Computed values

[G₀W₀@HSE06] RbK3O2 (No. 115), start: HSE06: least direct gap by G0W0 from HSE06 = 4.02 eV, excess of the least direct gap over the band gap by G0W0 from HSE06 = 0.09 eV